At the r2SCAN meta-GGA level, Cd2MgWO6 (space group P21/c) shows a density of 7.669 g/cm3, a mean nearest-neighbor separation of 2.011 Å, a lattice parameter a of 5.372 Å, a b-axis length of 5.507 Å, a lattice parameter c of 9.418 Å and a conventional-cell β of 124.7 degrees.
At the r2SCAN meta-GGA level, Cd3Hg2ZnTe6 (space group P3m1, #156) ((0001)-plane biaxial strain: +2.4%) shows an E_strained − E_unstrained of 8.575 meV/atom and an avg. in-plane stress (+ = tension) of 1.692 GPa.